Calculated properties

Task: estimate the DFT (r2SCAN) result for Sr₃Ga₃N₅ in P-1, #2 (calculated at 300 K).
Answer: 50% thermal conductivity accumulation frequency at 100 nm grain size 53 cm-1 and 90% thermal conductivity accumulation frequency at 100 nm grain size 192 cm-1

Q: What does HSE06+SOC give for holes in Cs₂Se₃ in Cmc2₁, #36?
A: The thermopower at 900 K for a doping level of 1e+18 cm⁻³ is 770 μV K⁻¹, the thermopower at 900 K for a doping level of 1e+19 cm⁻³ is 577 μV K⁻¹, the thermopower at 900 K for a doping level of 1e+20 cm⁻³ is 379 μV K⁻¹ and the thermopower at 900 K for a doping level of 1e+21 cm⁻³ is 178 μV K⁻¹.

Q: What does r2SCAN+rVV10 give for ScSbS₃ in P2₁/m, #11?
A: The root-mean-square displacement of Sc along one axis at 298 K is 0.096 Å, the root-mean-square displacement of Sb along one axis at 298 K is 0.101 Å and the root-mean-square displacement of S along one axis at 298 K is 0.100 Å.

Q: What does DFT (r2SCAN) give for La₂CuS₄ in P2₁/c, #14?
A: The ε_inf is 7.61, the ionic dielectric constant ε_ion is 15.0, the refractive index (RI) is 2.76, the optical anisotropy Δn is 0.060, the electronic zero-frequency reflectivity R(0) is 0.219 and the electronic dipole polarizability is 25.5 Å³ per formula unit.